Calculated properties

Ca2P2S6 (R-3); r²SCAN+rVV10; d_NN(P–S) 2.03 angstrom; d_NN(Ca–S) 2.83 angstrom
intermetallic MoCrIr6 (P4/mmm, no. 123); DFT (r2SCAN); wavelength at the reflectance minimum 740 nm; reflectivity at the dip 64 %